DFT results

When the reactant complex of the gas-phase ligand exchange WBr5 + SiH2I2 → WBr4I + SiH2BrI (doublet) is calculated with ωB97X-D3(BJ), the distance between the W and Br atoms whose bond is broken in the reaction is 2.46 angstrom, the W-Br Mayer bond order (bond broken by the reaction) is 1.02, the distance between the Si and I atoms whose bond is broken in the reaction is 2.45 angstrom, the Si-I Mayer bond order (bond broken by the reaction) is 1.01, the r(W–I) for the bond made in the reaction is 2.95 angstrom and the Mayer bond index of the W-I bond that the reaction creates is 0.50.